DFT results

Within r²SCAN, Ge32Se31S (space group Pm-3m) is found to have a density of 5.64 g/cm³, an energy above competing phases of 102 meV/atom and a cohesive energy of 3.34 eV/atom.

Within r²SCAN, BiAsO4 (space group I41/a) is found to have a density of 7.60 g/cm³, an energy above competing phases of -136 meV/atom and a cohesive energy of 4.18 eV/atom. In experiments on it, the density is 7.64 g/cm³ (tetrarooseveltite, scheelite type, from X-ray cell).

Within r²SCAN, Mg8AlSn7As16 (space group I-4) is found to have a density of 4.28 g/cm³, an energy above competing phases of 29 meV/atom, a cohesive energy of 3.10 eV/atom and a states at Fermi level of 0.27 per eV per atom.

wurtzite-derived zinc titanium nitride was studied in r²SCAN, where its density equals 4.90 g/cm³, its energy above competing phases equals -57 meV/atom and its cohesive energy equals 5.00 eV/atom.

Pd$_2$Se$_3$ (space group Pmmn, no. 59) was studied in r²SCAN, where its density equals 6.00 g/cm³, its energy above competing phases equals 10 meV/atom and its cohesive energy equals 3.50 eV/atom.

Ni$_2$TiSi (space group Pnma, no. 62) was studied in r²SCAN, where its density equals 6.47 g/cm³, its energy above competing phases equals 82 meV/atom, its cohesive energy equals 5.33 eV/atom and its states at Fermi level equals 0.52 per eV per atom.

Bi$_4$V$_2$O$_{11}$ (space group P2$_1$/c, no. 14) was studied in r²SCAN, where its density equals 7.53 g/cm³ and its cohesive energy equals 4.81 eV/atom.

Within r2SCAN+U, orthorhombic chromium(III) molybdate is found to have a density of 3.55 g/cm³ and an energy above competing phases of -21 meV/atom.